## Ruddlesden-Popper rubidium tetrachlorocadmate, mobile holes (h⁺)
r2SCAN with spin–orbit coupling results
thermopower at 900 K for a doping level of 1e+18 cm⁻³: 806 μV/K
thermopower at 900 K for a doping level of 1e+19 cm⁻³: 607 μV/K
thermopower at 900 K for a doping level of 1e+20 cm⁻³: 409 μV/K
thermopower at 900 K for a doping level of 1e+21 cm⁻³: 212 μV/K

## SrV$_2$O$_6$ (strontium metavanadate) in P$\bar{3}$1m, mobile holes (h⁺)
HSE06 with spin–orbit coupling results
thermopower at 900 K for a doping level of 1e+18 cm⁻³: 855 μV/K
thermopower at 900 K for a doping level of 1e+19 cm⁻³: 657 μV/K
thermopower at 900 K for a doping level of 1e+20 cm⁻³: 459 μV/K
thermopower at 900 K for a doping level of 1e+21 cm⁻³: 265 μV/K

## NbSbO4 in Pnna, holes
r2SCAN with spin–orbit coupling results
thermopower at 900 K for a doping level of 1e+18 cm⁻³: 777 μV/K
thermopower at 900 K for a doping level of 1e+19 cm⁻³: 579 μV/K
thermopower at 900 K for a doping level of 1e+20 cm⁻³: 380 μV/K
thermopower at 900 K for a doping level of 1e+21 cm⁻³: 181 μV/K

## ZnTiN2 in Pna21, holes
HSE06 with spin–orbit coupling results
thermopower at 900 K for a doping level of 1e+18 cm⁻³: 814 μV/K
thermopower at 900 K for a doping level of 1e+19 cm⁻³: 616 μV/K
thermopower at 900 K for a doping level of 1e+20 cm⁻³: 418 μV/K
thermopower at 900 K for a doping level of 1e+21 cm⁻³: 224 μV/K

## MoCa$_2$O$_5$ in C2, mobile holes (h⁺)
r2SCAN with spin–orbit coupling results
thermopower at 900 K for a doping level of 1e+18 cm⁻³: 808 μV/K
thermopower at 900 K for a doping level of 1e+19 cm⁻³: 610 μV/K
thermopower at 900 K for a doping level of 1e+20 cm⁻³: 411 μV/K
thermopower at 900 K for a doping level of 1e+21 cm⁻³: 214 μV/K

## orthorhombic Ga2Se3 in Imm2, holes
HSE06 with spin–orbit coupling results
thermopower at 900 K for a doping level of 1e+18 cm⁻³: 677 μV/K
thermopower at 900 K for a doping level of 1e+19 cm⁻³: 479 μV/K
thermopower at 900 K for a doping level of 1e+20 cm⁻³: 282 μV/K
thermopower at 900 K for a doping level of 1e+21 cm⁻³: 100 μV/K

## BiLu$_3$O$_3$ in C2/m, conduction electrons
HSE06 with spin–orbit coupling results
thermopower at 900 K for a doping level of 1e+18 cm⁻³: 314 μV/K
thermopower at 900 K for a doping level of 1e+19 cm⁻³: 292 μV/K
thermopower at 900 K for a doping level of 1e+20 cm⁻³: -137 μV/K
thermopower at 900 K for a doping level of 1e+21 cm⁻³: -160 μV/K

## AlGeTe$_3$ in P$\bar{3}$1m, conduction electrons
HSE06 with spin–orbit coupling results
thermopower at 900 K for a doping level of 1e+18 cm⁻³: -709 μV/K
thermopower at 900 K for a doping level of 1e+19 cm⁻³: -511 μV/K
thermopower at 900 K for a doping level of 1e+20 cm⁻³: -318 μV/K
thermopower at 900 K for a doping level of 1e+21 cm⁻³: -138 μV/K

## ordered CdSe$_{0.5}$S$_{0.5}$ in P$\bar{4}$m2, conduction electrons
r2SCAN with spin–orbit coupling results
thermopower at 900 K for a doping level of 1e+18 cm⁻³: -381 μV/K
thermopower at 900 K for a doping level of 1e+19 cm⁻³: -196 μV/K
thermopower at 900 K for a doping level of 1e+20 cm⁻³: -70 μV/K

## N$_2$H$_7$GaF$_4$ in C2/m, conduction electrons
r2SCAN with spin–orbit coupling results
thermopower at 900 K for a doping level of 1e+18 cm⁻³: -550 μV/K
thermopower at 900 K for a doping level of 1e+19 cm⁻³: -354 μV/K
thermopower at 900 K for a doping level of 1e+20 cm⁻³: -169 μV/K

## ordered Hg$_{0.25}$Cd$_{0.75}$Se in P$\bar{4}$3m, conduction electrons
HSE06 with spin–orbit coupling results
thermopower at 900 K for a doping level of 1e+18 cm⁻³: -333 μV/K
thermopower at 900 K for a doping level of 1e+19 cm⁻³: -158 μV/K

## β-mercuric chromate, mobile holes (h⁺)
HSE06 with spin–orbit coupling results
thermopower at 900 K for a doping level of 1e+18 cm⁻³: 776 μV/K
thermopower at 900 K for a doping level of 1e+19 cm⁻³: 578 μV/K
thermopower at 900 K for a doping level of 1e+20 cm⁻³: 382 μV/K
thermopower at 900 K for a doping level of 1e+21 cm⁻³: 202 μV/K